Task: estimate the DFT-PBEsol result for a (11$\bar{2}$0)-oriented La$_{2}$CCl surface (space group R$\bar{3}$m, rhombohedral) (slab thickness = 7.6 Å).
Answer: DOS within ~0.2 eV of E$_{F}$ 0.729 states/eV per atom

Task: estimate the Stillinger-Weber (force field) result for HgZn$_{3}$Te$_{3}$Se (space group Cm, monoclinic).
Answer: polycrystalline transverse sound velocity 1.839 km/s and elastic Debye temperature θ$_{D}$ 201.8 K

Q: What does DFT-PBE give for the (11-20) surface of InAlPSb (space group R3m) (6.5 Å film)?
A: The E$_{vac}$ − E$_{VBM}$ is 5.1 eV.

Task: estimate the DFT-PBE result for a neutral Sc vacancy in CsScBr2Cl (space group Cmmm) (under +2.25% of biaxial strain in the (110) plane, 30-atom cell).
Answer: DOS within ~0.4 eV of E$_{F}$ 0.408 states/eV per atom

Task: estimate the DFT-PBE result for a (11-20) film of SrPbCl4 (about 8 Å thick ({110} on the underlying cubic axes), with Hg for the outermost Pb).
Answer: E$_{vac}$ − E$_{VBM}$ 6.4 eV

Q: What does HSE06@PBE give for MgCd$_{5}$O$_{6}$ (space group C2, monoclinic)?
A: The calculated band-gap energy is 1.4 eV.

Q: What does DFT-PBE give for ZnCdIn$_{4}$O$_{8}$ (space group F$\bar{4}$3m, cubic)?
A: The average volume per atom is 14 Å³ per atom.

Q: What does PBE+D3(BJ) give for WMoTe$_{4}$ (space group Pmn2$_{1}$, orthorhombic)?
A: The DOS within ~0.4 eV of E$_{F}$ is 0.328 states/eV per atom.